Calculated properties

Formula  Space group  Functional  Remark  ΔE_f [eV per atom]
Hg4P6N12O  I-43m  DFT (LDA)  -  -0.68
Sn4S3Te  C2/c, No. 15  DFT (r2SCAN)  doubtful: it includes the strain energy of another functional's geometry  -0.33
TaMo2W3Al2  C2, No. 5  optB88-vdW  -  -0.14
ScMn2  Fd-3m, No. 227  vdW-DF-cx  -  -0.17